Calculated properties

CuIn₂PS₂ [No. 119] / Boltzmann equation in r2SCAN / relative coherence contribution to the lattice thermal conductivity at 300 K (BTE, r2SCAN): 1.19 % / ratio of maximum to minimum directional lattice thermal conductivity at 300 K from the Boltzmann transport equation with the r2SCAN functional: 1.33 / smallest eigenvalue of the κ_L tensor at 300 K (r2SCAN-BTE): 6.56 W/mK / mean relative phonon linewidth at 300 K (BTE, r2SCAN): 1.88 % / directionally averaged lattice contribution to the thermal conductivity at 300 K (DFT, r2SCAN): 8.02 W/mK
ordered CdTe₀.₈S₀.₂ [No. 44] / Boltzmann equation in r2SCAN+rVV10 / relative coherence contribution to the lattice thermal conductivity at 300 K (BTE, r2SCAN): 4.05 % / κ_L,max/κ_L,min (r2SCAN+vdW, 300 K): 1.26 / lattice thermal conductivity along the least conductive direction at 300 K (dispersion-corrected r2SCAN): 2.57 W/mK / mean phonon Γ/ω (r2SCAN+vdW, 300 K): 2.6 % / r2SCAN BTE lattice thermal conductivity at 300 K, averaged over x, y and z: 2.94 W/mK
La₆IrO₁₂ [No. 148] / Boltzmann equation in r2SCAN / relative coherence contribution to the lattice thermal conductivity at 300 K (BTE, r2SCAN): 9.00 % / mean relative phonon linewidth at 300 K (BTE, r2SCAN): 2.50 %
Y₂PtSe [No. 63] / Boltzmann equation in r2SCAN / relative coherence contribution to the lattice thermal conductivity at 300 K (BTE, r2SCAN): 3.68 % / mean relative phonon linewidth at 300 K (r2SCAN): 1.2 %
AlAsO3 [R-3] / Boltzmann equation in r2SCAN+D4 / relative coherence contribution to the lattice thermal conductivity at 300 K (BTE, r2SCAN): 0.82 % / r2SCAN BTE lattice thermal conductivity at 300 K, averaged over x, y and z: 40.03 W/mK / mean phonon Γ/ω (r2SCAN+vdW, 300 K): 0.9 %
Sc2GaS [Cmcm] / Boltzmann equation in r2SCAN+rVV10 / relative coherence contribution to the lattice thermal conductivity at 300 K (BTE, r2SCAN): 1.30 % / mean relative phonon linewidth at 300 K (BTE, r2SCAN): 0.79 %
AgCuZnSiTe₄ [No. 82] / Boltzmann equation in r2SCAN+rVV10 / relative coherence contribution to the lattice thermal conductivity at 300 K (BTE, r2SCAN): 3.01 % / ratio of maximum to minimum directional lattice thermal conductivity at 300 K from the Boltzmann transport equation with the r2SCAN functional: 1.27 / smallest eigenvalue of the κ_L tensor at 300 K (r2SCAN-BTE): 2.34 W/mK / mean relative phonon linewidth at 300 K (BTE, r2SCAN): 2.00 % / r2SCAN BTE lattice thermal conductivity at 300 K, averaged over x, y and z: 2.76 W/mK
Mg₂CdO₃ [No. 164] / Boltzmann equation in r2SCAN+rVV10 / relative coherence contribution to the lattice thermal conductivity at 300 K (BTE, r2SCAN): 3.35 % / ratio of maximum to minimum directional lattice thermal conductivity at 300 K from the Boltzmann transport equation with the r2SCAN functional: 1.45 / smallest eigenvalue of the κ_L tensor at 300 K (r2SCAN-BTE): 8.71 W/mK / mean relative phonon linewidth at 300 K (BTE, r2SCAN): 1.75 % / r2SCAN BTE lattice thermal conductivity at 300 K, averaged over x, y and z: 11.33 W/mK / mean phonon thermal conductivity κ_ph at 300 K and 20 nm grain size calculated using r2SCAN with van der Waals corrections: 5.59 W/mK
ZrTe4 [P4/mcc] / Boltzmann equation in r2SCAN / relative coherence contribution to the lattice thermal conductivity at 300 K (BTE, r2SCAN): 2.01 % / mean relative phonon linewidth at 300 K (r2SCAN): 1.4 %
La₃B₂N₃ [No. 10] / Boltzmann equation in r2SCAN / relative coherence contribution to the lattice thermal conductivity at 300 K (BTE, r2SCAN): 4.62 % / mean relative phonon linewidth at 300 K (r2SCAN): 2.7 %
RbGe3As3 [Pnma] / Boltzmann equation in r2SCAN+rVV10 / relative coherence contribution to the lattice thermal conductivity at 300 K (BTE, r2SCAN): 4.00 % / κ_L,max/κ_L,min (r2SCAN+vdW, 300 K): 13.17 / lattice thermal conductivity along the least conductive direction at 300 K (dispersion-corrected r2SCAN): 0.43 W/mK / mean phonon Γ/ω (r2SCAN+vdW, 300 K): 1.0 % / r2SCAN BTE lattice thermal conductivity at 300 K, averaged over x, y and z: 2.44 W/mK
2H delafossite silver aluminate / Boltzmann equation in r2SCAN / relative coherence contribution to the lattice thermal conductivity at 300 K (BTE, r2SCAN): 0.49 % / ratio of maximum to minimum directional lattice thermal conductivity at 300 K from the Boltzmann transport equation with the r2SCAN functional: 1.14 / r2SCAN phonon thermal conductivity κ_ph in the direction of poorest heat conduction at 300 K: 39.3 W/mK / mean relative phonon linewidth at 300 K (BTE, r2SCAN): 0.85 % / r2SCAN BTE lattice thermal conductivity at 300 K, averaged over x, y and z: 42.92 W/mK